Calculated properties

Task: estimate the DFT (r2SCAN) result for monoclinic GaNbO4 [C2/m, no. 12].
Answer: magnetic moment per atom 0.00 Bohr magnetons per atom

Task: estimate the hybrid DFT (HSE06) result for double perovskite Bi2FeCrO6 (wavelength: 193).
Answer: refractive index n at 193 nm from the HSE06 band structure 2.74 and birefringence Δn (λ = 193 nm, HSE06 bands) 0.003

Task: estimate the r²SCAN+rVV10 with independent particles and HSE06's gap result for monoclinic Ba6Y17InO32 [Pm, no. 6].
Answer: Abbe value 27.9, spread of the absorption onset energy E_onset between polarisations 0.63 eV, high-frequency dielectric constant ε∞ in the independent-particle approximation 4.06, theoretical maximum solar cell efficiency for a film 500 nm thick 0.8 % and α(589 nm) 0.00 per μm

Task: estimate the DFT (r2SCAN) result for monoclinic Ir2Pt3P10 [Pc, no. 7].
Answer: incompressibility 197 GPa